Calculated properties

| compound | space group | system | theory | remark | result |
|---|---|---|---|---|---|
| non-crystalline In–Ga–Zn oxide with [In]:[Ga]:[Zn] = 2:1:3 | - | O atom (bonded to 3 In and 1 Ga; to 2 In and 1 Ga without the defect; 2.64 Å from the defect) at an O vacancy (charge 0; the missing O was bonded to 1 In, 1 Ga and 2 Zn; nearest metals Zn at 1.7 Å, In at 1.7 Å, Ga at 2.0 Å, Zn at 2.4 Å and Zn at 3.5 Å) | LAK on r2SCAN geometries | such values missed their lab check; a learned potential made the glass; it may ionize in a larger cell; includes a lasting rearrangement of the glass | quadrupole coupling C_Q of ¹⁷O 2.93 MHz |
| reaction Ir(CH2CHCH2)(CO)3* + O* → Ir(CO)3* + CH2CH(CH2)O* on the Ir(111) surface | - | - | r2SCAN+rVV10//rev-vdW-DF2 | this method puts whole depositions too far uphill; a bond is so stretched that an adsorbate may be little more than its pieces; a ligand is bound by another atom than usual | reaction energy (each species adsorbed separately) 0.04 eV |
| gas-phase dissociative electron attachment e⁻ + HfBr(NMe2)3 → Hf(NMe2)3 + Br⁻ | - | - | B2GP-PLYP-D3(BJ)//ωB97X-D3(BJ) | not checked against measurements | thermochemical threshold energy at 0 K 1.89 eV |
| gaseous Mo(C2H4)(CO)4 | - | name: tetracarbonyl(ethylene)molybdenum | ωB97M-V without VV10//ωB97X-D3(BJ) | not checked against measurements | mean static electronic polarizability 20.0 Å³ |
| gaseous Mo(O)Et | - | name: ethyloxomolybdenum | CCSD(T)//ωB97X-D3(BJ) | not checked against measurements; a ground state's spin is unsure | adiabatic ionization energy (the cation is rearranged) 7.15 eV; adiabatic electron affinity 1.08 eV; anion vertical detachment energy 1.10 eV |
| amorphous oxide of indium, tungsten and zinc, metal atomic ratio 3:1:2 | - | - | HSE | a learned potential made the glass; not checked against measurements; this method's gaps are too narrow, to judge by measurements on In-Ga-Zn oxides; larger cells give narrower gaps | calculated gap with tail states 2.92 eV |
| CCHCHCC(a) → CHCHC(a) + C2(a), Al3Sc(111), Al/Sc termination | - | - | harmonic transition-state theory on RPBE//rev-vdW-DF2 | the surface itself rearranges | log10 of the forward rate constant in s⁻¹ (200 °C) -1.9; log10 of the forward rate constant in s⁻¹ (300 °C) 0.6; log10 of the forward rate constant in s⁻¹ (400 °C) 2.3; log10 of the backward rate constant in s⁻¹ (300 °C, per site at unit coverages) 3.2 |
| CH3⁺ formation by elimination of neutral CH2Br from gas-phase C2H5Br⁺ | - | parent molecule: bromoethane | ωB97M-V//ωB97X-D3(BJ) | not checked against measurements | dissociation energy at 0 K 3.46 eV |
| α-cristobalite SiO2(101) with 4.9 single silanols per nm² | - | C atom (in C4H12NO3Si; bonded to 2 H, O and Si) of the adsorbed product of the step O-SiMe2(NMe2)* + O3 → O-SiMe(NMe2)(CH2-OOOH)* (earlier: SiMe2(NMe2)2 binds at O-H and loses NMe2 as HNMe2), coverage 0.61 per nm² | HSE06 ΔSCF on r2SCAN+rVV10 geometries | not checked against measurements; the product may have lower forms | core-level C 1s binding-energy shift (relative to C bonded to 3 H and Si in gaseous SiMe2(NMe2)2) 2.06 eV |
| 2H-MoSe2 | P63/mmc | Re on Mo's site | r2SCAN+rVV10 with HSE06 band edges | - | zero phonon line (hole capture at charge 0) 1.05 eV; relaxation energy (hole capture at charge 0) 0.19 eV; mean phonon energy (hole capture at charge 0) 19 meV; lower bound on the Huang Rhys factor (hole capture at charge 0) 9.8; classical barrier to nonradiative capture (hole capture at charge 0) 1.01 eV; emission width at 300 K (hole capture at charge 0) 0.24 eV |
| amorphous silicon nitride with 20 at.% incorporated H (SiN:H, simulated as Si44N62H26) | - | reaction Si-H + H2O → Si-OH + H2 of one molecule with one Si-H bond, single 1.48 Å bond chosen as typical, d(Si–H) = 1.48 Å and d(Si–N) = 1.73, 1.74, 1.81 Å at the attacked Si, leaving H coordinated to 1 Si | transition-state theory on r2SCAN+rVV10 | not checked against measurements; the glass is a bond-switching model; may be several orders of magnitude too high; no tunnelling or back reaction | log10 of the rate constant in s⁻¹ (once the molecule is beside the bond, 25 °C) -25.7; log10 of the rate per bond in s⁻¹ (in equilibrium with the gas at 1 bar, 25 °C) -25.7 |
| MoCl4 on the (110) surface of molybdenum precovered with 5.3 hydrogen atoms per nm² | - | supercell area of 1.12 nm² | optB88-vdW//rev-vdW-DF2 | the same calculation in rev-vdW-DF2 missed its lab check on clean surfaces; it may split as it lands | adsorption energy (negative if bound) -5.63 eV |